HSEsol gives magnesium metastannate (No. 148) (at the lattice parameters of MgTiO3) a computed smallest direct gap of 5.333 eV. PBE predicts that In3Sn (No. 139) (remark: doubtful: the k-mesh, or the interpolation on it, may be too coarse) has a density of states within about 0.4 eV of the Fermi level of 0.461 states/eV per atom. MACE-MPA-0 (machine-learned potential) predicts that TiNbMo2 (No. 225) has a shear modulus (Hill average) of 36.36 GPa, a Young's modulus (Hill average) of 102.3 GPa, an elastic constant C11 of 317.0 GPa, an elastic constant C12 of 114.7 GPa, an elastic constant C44 of 15.26 GPa and a Poisson's ratio (Hill average) of 0.406. PET-OMAD-S (machine-learned potential) predicts that L12 ZrIr3 (No. 221) (+1.5% (001) biaxial strain) has an energy relative to the unstrained cell of 8.361 meV/atom and a mean in-plane stress, positive in tension of 5.731 GPa.